bare monoclinic HfO2(-111), As atom (bonded to 3 H, and to Hf of the surface) of intact adsorbed AsH3, coverage 0.76 per nm² by r2SCAN on r2SCAN+rVV10 geometries -> Bader charge of As (ground state) 0.70 e, Bader charge of As (with the core hole, counting its charge) 0.55 e, adsorbate's gain of Bader electrons with the core hole (which overstates the charge transfer) 0.17